| Crystal | Symmetry | Case | Method | Electron effective mass m* [mₑ] |
|---|---|---|---|---|
| tetragonal B3P2As | I-4m2, #119 | +0.5% uniaxial strain parallel to [100] | LDA | 0.33 |